1. NaMn$_3$O$_6$ (C2/m), F$_{O}$ (site 1 of 2), substitution level 1/18: r2SCAN calculated HOMO-LUMO gap 0.000 eV
2. melilite-type Sr$_2$ZnSi$_2$O$_7$, Bi$_{Si}$, substitution level 1/8: DD-r2SCANH calculated HOMO-LUMO gap 4.170 eV, net spin magnetisation per cell 1 Bohr magnetons, largest on-site spin moment 0.439 Bohr magnetons
3. GeSi5 (P2/c), neutral Si vacancy (site 2 of 3), 48-atom cell: LDA calculated HOMO-LUMO gap 0.000 eV
4. Rb$_2$CoI$_4$ (P2$_1$/m), I$_{i}^{0}$, 28-site supercell: WC calculated HOMO-LUMO gap 0.269 eV
5. ordered CdSe$_{0.6}$Te$_{0.4}$ (Cm), P$_{Te}$ (site 1 of 2), substitution level 1/6: TASK calculated HOMO-LUMO gap 0.000 eV
6. PtPdTe$_2$Se$_2$ (Pc), Va$_{Pt}^{0}$, 24-site supercell: HSE06 calculated HOMO-LUMO gap 0.000 eV
7. Al$_2$O$_3$ (P2$_1$/c), P$_{O}$ (site 1 of 3), x_P = 4.17%: GW (G0W0 from HSE06) calculated HOMO-LUMO gap 2.286 eV
8. stannite Cu$_2$ZnGeTe$_4$: WC calculated HOMO-LUMO gap 0.000 eV
9. BaGaGeH (P3m1), Va$_{H}^{0}$, 36-site supercell: PBEsol calculated HOMO-LUMO gap 0.000 eV
10. Sn2GeS2Se4, Bi substituting for Sn in a sheet, 25% Bi: HSE06 (remark: doubtful: the k-mesh, or the interpolation on it, may be too coarse) calculated HOMO-LUMO gap 0.000 eV, net spin magnetisation per cell 0.000 Bohr magnetons, largest on-site spin moment 0.000 Bohr magnetons
11. In4Al2NP5 (Pm), Cd substituting for Al (site 2 of 2), 1 in 4: r2SCAN+rVV10 calculated HOMO-LUMO gap 0.000 eV
12. Ga$_8$N$_3$P$_3$Sb$_2$ (Pm): LDA calculated HOMO-LUMO gap 0.000 eV
13. chalcopyrite ZnGeAs$_2$ (I-42d), Pt$_{Ge}$, substitution level 1/8: PBEsol calculated HOMO-LUMO gap 0.000 eV
14. AgInGeSe$_4$ (I-4), Va$_{In}^{0}$, 35-site supercell: GW (G0W0 from r2SCAN) calculated HOMO-LUMO gap 1.038 eV
15. ZnInAsTe (R3m), Bi substituting for Te, 1 in 7: PBEsol calculated HOMO-LUMO gap 0.000 eV
16. ordered Sn$_{0.125}$Ge$_{0.75}$Si$_{0.125}$ (P3m1): GFN1-xTB (tight binding) calculated HOMO-LUMO gap 0.000 eV
17. Sn$_5$Ge$_3$Si$_4$ (P1), Va$_{Si}^{0}$ (next to 2 Ge, 1 Si and 1 Sn), 24-site supercell: HSE06 calculated HOMO-LUMO gap 0.000 eV
18. stannite Cu$_2$HgSnSe$_4$, Hf$_{Cu}$, substitution level 1/8: PBEsol calculated HOMO-LUMO gap 0.000 eV, calculated maximum gap around the Fermi energy 0.292 eV; vs measured: undoped Cu2HgSnSe4 (tetragonal, I-42m): band gap = 0.17 eV
19. ordered SnS$_{0.25}$Se$_{1.75}$, Bi$_{Se}$ (site 7 of 7) in a sheet, substitution level 1/21: PBEsol calculated HOMO-LUMO gap 0.000 eV
20. α-GeSe (Pnma), Nb$_{Ge}$, x_Nb = 12.5%: HSE06 calculated HOMO-LUMO gap 0.000 eV
21. Al6Ge5 (R-3c, rhombohedral), Bi-for-Al substitution, 1 in 24: r2SCAN+rVV10 calculated HOMO-LUMO gap 0.043 eV
22. Sb$_2$AsS$_2$ (C2/m), W$_{As}$, substitution level 1/6: r2SCAN+D3(BJ) (remark: doubtful: a missing or small moment may come from starting with too little spin, or none) calculated HOMO-LUMO gap 0.000 eV
23. pilsenite (Bi$_4$Te$_3$) (R-3m): r2SCAN+rVV10 calculated HOMO-LUMO gap 0.000 eV
24. Ag$_2$CdSnSe$_4$ (Pm), In$_{Cd}$, substitution level 1/4: HSE06 calculated HOMO-LUMO gap 0.000 eV